First-principles data

With r2SCAN meta-GGA, we obtain for TbSF (space group P4/nmm) an ε_inf of 5.37, an ε0 − ε∞ of 9.76, a refractive index n of 2.32, a linear birefringence of 0.288, a sub-bandgap reflectance of 0.158 and an electronic polarizability volume of 6.93 Å³ per formula unit.
With r²SCAN and r²SCAN+rVV10, we obtain for Cs₅SiP₃ (space group Pnma) an ε_inf of 5.55, an ε0 − ε∞ of 5.90, a refractive index n of 2.36, a linear birefringence of 0.309, a sub-bandgap reflectance of 0.163 and an electronic polarizability volume of 46.3 Å³ per formula unit.
Calculations on the gadolinium manganese vanadium oxide GdMn₃V₄O₁₂ (space group R-3) with HSE06 hybrid DFT yield an ε_inf of 7.25, a refractive index n of 2.69, a linear birefringence of 0.061, a sub-bandgap reflectance of 0.210 and an electronic polarizability volume of 33.3 Å³ per formula unit.
Calculations on the yttrium aluminum nitride YAl₃N₄ (space group Cm) with HSE06 hybrid DFT yield an ε_inf of 4.82, a refractive index n of 2.20, a linear birefringence of 0.066, a sub-bandgap reflectance of 0.140 and an electronic polarizability volume of 13.1 Å³ per formula unit.
Calculations on the barium manganese zirconium oxide Ba₃Mn₂ZrO₉ (space group P6₃/mmc) with HSE06 hybrid DFT yield an ε_inf of 4.97, a refractive index n of 2.23, a linear birefringence of 0.147, a sub-bandgap reflectance of 0.145 and an electronic polarizability volume of 27.2 Å³ per formula unit.
Calculations on monoclinic aluminum niobate with HSE06 hybrid DFT yield an ε_inf of 3.65, a refractive index n of 1.91, a linear birefringence of 0.077, a sub-bandgap reflectance of 0.098 and an electronic polarizability volume of 7.93 Å³ per formula unit.
With r2SCAN meta-GGA, we obtain for Nb2Si2O8(SO4) (space group Cc) an ε_inf of 3.17, an ε0 − ε∞ of 6.24, a refractive index n of 1.78, a linear birefringence of 0.039, a sub-bandgap reflectance of 0.079 and an electronic polarizability volume of 25.1 Å³ per formula unit.
Calculations on the zinc indium telluride Zn₃In₂Te₆ (space group R3) with r²SCAN and r²SCAN+rVV10 yield an ε_inf of 8.37, an ε0 − ε∞ of 2.98, a refractive index n of 2.89, a linear birefringence of 0.011, a sub-bandgap reflectance of 0.237 and an electronic polarizability volume of 58.8 Å³ per formula unit.